Computed values

Experimentally, unstrained CsBi4Te6 (C2/m) has a band gap of 0.1 eV (approximate value). Within HSE, CsBi4Te6 (space group C2/m, #12) ((100) biaxial strain, ε∥ = +2%, ε⊥ = 0) is found to have a theoretical energy band gap of 0.87 eV.